Calculated properties

At the r2SCAN level, CsSi21As3 [Cmmm, no. 65] (no spin) shows a crystal density of 2.81 g/cm^3 and a cohesion energy of 4.36 eV per atom.

At the r2SCAN level, Co3CeB2 [P6/mmm, no. 191] shows a crystal density of 8.53 g/cm^3, a ΔE vs. competing phases of -13 meV atom⁻¹, a cohesion energy of 5.48 eV per atom and a DOS at EF of 0.42 per eV per atom.

At the r2SCAN level, HgWS2 [P-6m2] shows a net spin moment of 0.00 Bohr magnetons per atom.

Experimentally, CaCl2 (hydrophilite, Pnnm) has a formation enthalpy of -795 kJ/mol (298 K). According to r²SCAN+rVV10, CaCl2 [Pa-3, no. 205] has a formation energy per atom of -2.78 eV per atom.

At the r2SCAN level, TiPdCl6 [Fdd2, no. 43] shows a crystal density of 2.75 g/cm^3, a ΔE vs. competing phases of 38 meV atom⁻¹ and a cohesion energy of 3.43 eV per atom.

According to evGW0 from r²SCAN, Cd2MgLi3Te3Br3 [Pmn21, no. 31] has a minimum vertical QP gap in eigenvalue-only self-consistent GW with fixed W (evGW0) of 2.79 eV.

According to r2SCAN, MgCaRb2F6 [P4/mbm, no. 127] has a formation energy per atom of -3.62 eV per atom.

According to r2SCAN, Mg4PoSe3 [R-3m, no. 166] has a modulus of rigidity (G) of 40 GPa and a modulus of elasticity in tension of 98 GPa.